Simulation summary

[HSE06] Si, Cu substitutional (CuSi), charge -2, spin 1/2, about Cs symmetry, nucleus: Si with 4 Si at 2.36 Å, 7.54 Å from the atom with the most spin, mean of 2 alike (remark: the isotropic part lacks core polarization): ²⁹Si isotropic hyperfine coupling constant = -17.4 MHz, ²⁹Si anisotropic HFCC A_aniso (A∥ = A_iso + 2A_aniso) = -2.42 MHz